Compound; Method; Ru-S distance to the leaving ligand in the reactant [Å]; Total Wiberg-Mayer bond order to the leaving ligand; Relaxed force constant of the bond that breaks [N/m]; Bader charge on the leaving ligand in the reactant [e]; Electronic dissociation energy to unrelaxed fragments [kJ/mol]
gas-phase reaction Ru(CO)4(SMe2) → Ru(CO)4 + Me2S; PBE0-D3(BJ); 2.419; 0.39; 127; 0.20; 192